First-principles data

[r2SCAN ΔSCF on HSE06 geometries] GeO2 on Ge(001), Ge atom (bonded to 2 O at 1.75 to 2.04 Å and 2 Ge at 2.43 to 2.45 Å; 2.5 Å from the defect's centre; 1.0 Å into the Ge from the interface) at interstitial H (charge +1; 0.1 Å into the amorphous GeO2 from the interface) in a stack (remark: atoms' shifts narrowly missed their lab check; one small model of the interface): core-level Ge 2p binding-energy shift (relative to the same atom without the defect) = 0.68 eV
[HSE06 ΔSCF on r2SCAN geometries] sapphire (Al2O3), Ca_{Al}-Ge_{Al}, charge 0, atom: Ge with 6 O at 1.89 to 1.92 Å, part of the defect (remark: such values missed their lab check): core-level Ge 2p binding-energy shift (relative to Ge on Al's site at charge +1) = -0.64 eV